According to r²SCAN, Cd on Al's site in wurtzite AlN [P63mc] (charge -1) has a mean QTAIM charge q(N) of 4 atoms 2.2 Å from the centre of the defect of -2.21 e, a mean QTAIM charge q(Al) of 12 atoms 3.1 Å from the centre of the defect of 2.40 e and a QTAIM charge of a single N atom 3.1 Å away from the defect centre of -2.40 e.